{"compound": "Mn_6 cluster on the bare buckled-dimer Si(100) surface in its p(2×2) cell", "system": "lowest-lying isomer found, unreacted with the support", "method": "r²SCAN+rVV10", "remark": "this method missed its lab check; an atom lies within the surface; may include a change of the surface itself; the intact adatom is only metastable; the flat form isn't level", "binding energy of one atom to the rest of the adsorbed cluster, relative to an isolated adatom (positive if bound) [eV]": 0.40}